DFT results

According to r²SCAN+rVV10, amorphous Al37Hf36Si27 oxynitride with 10% N (remark: a learned potential made the glass) has a mass per unit volume of 5.589 g/cm^3, a modulus of elasticity of 140 GPa, a mean cationic coordination number ⟨CN⟩ of 5.05, a mean nearest-neighbour bond distance of 1.917 angstrom and a formation energy per atom of -3.10 eV per atom. According to r²SCAN with HSE06's shift, melt-quenched amorphous 75.5Ta2O5-18.2HfO2-6.4Al2O3 (mol%) (remark: a learned potential made the glass) has a calculated Tauc band gap of 4.70 eV and an index of refraction (n) for 633 nm light of 2.090.